Computed values

Compound  Symmetry  Case  Functional  Electron work function [eV]
Er-Fe-Al compound ErFe4Al8  I4/mmm, no. 139  (110) surface, terminated by half a plane of Fe over 2 Al  r2SCAN  4.2